Calculated properties

According to PBEsol, Al3NPAs [No. 156] (+1% (0001) biaxial strain) has a mean atomic volume of 17.9 Å^3/atom.
According to Stillinger-Weber (force field), Cd2Zn2S3Se [No. 156] has a mean atomic volume of 23.0 Å^3/atom.